First-principles data

Q: What does GW (G₀W₀@PBE) give for InScN2 (P-4m2)?
A: The calculated lowest direct band-gap energy E_dir is 2.751 eV.